DFT results

The (100) facet of RuIr5 (space group Cmmm, #65) (film 5.7 angstroms in thickness) was studied in DFT-r2SCAN, where its workfunction equals 5.3 eV.
Within DFT-r2SCAN, the (110) facet of La2RuPd (space group Fm-3m, #225) (film 5.0 angstroms in thickness) is found to have a workfunction of 2.6 eV.
The (110) surface of Zr3GaN (space group Cmcm) (6.4 Å film) was studied in DFT (LDA), where its workfunction equals 3.6 eV.
Within DFT-r2SCAN, the (10-10) surface of Ca2Mg3Ir (space group P63/mmc) (10.2 Å film) is found to have a workfunction of 2.9 eV.